First-principles data

In-Ga-O in the amorphous phase (In:Ga at. ratio 1:2), Ga atom (bonded to 4 O; 2.99 Å from the defect) at interstitial H (charge +1; as a hydroxyl; nearest metals Ga at 2.3 Å, Ga at 2.4 Å, In at 2.8 Å, Ga at 3.0 Å and Ga at 3.0 Å); LAK on r²SCAN geometries (remark: such values missed their lab check; a learned potential made the glass); quadrupole coupling C_Q of ⁷¹Ga 17.8 MHz
Ga-Zn-O in the amorphous phase (Ga:Zn at. ratio 1:2), Ga atom (bonded to 4 O at 1.84 to 1.92 Å), no defects, quench #3; r2SCAN meta-GGA (remark: such values missed their lab check; a learned potential made the glass); quadrupole coupling C_Q of ⁷¹Ga 13.0 MHz; field-gradient asymmetry η 0.72
Ga2O3 with an amorphous structure, Ga atom (bonded to 5 O at 1.88 to 2.00 Å), no defects, quench #6; r2SCAN meta-GGA (remark: such values missed their lab check; a learned potential made the glass); quadrupole coupling C_Q of ⁷¹Ga 7.5 MHz; field-gradient asymmetry η 0.63
amorphous Ga-Zn oxide (Ga:Zn = 5:1), Ga atom (bonded to 5 O; 2.48 Å from the defect) at an O vacancy holding two H (charge +2; as one H on metal and a hydroxyl; the missing O was bonded to 3 Ga; nearest metals Ga at 1.9 Å, Ga at 2.0 Å, Ga at 2.1 Å, Zn at 3.0 Å and Ga at 3.1 Å); LAK on r²SCAN geometries (remark: such values missed their lab check; a learned potential made the glass); quadrupole coupling C_Q of ⁷¹Ga 15.1 MHz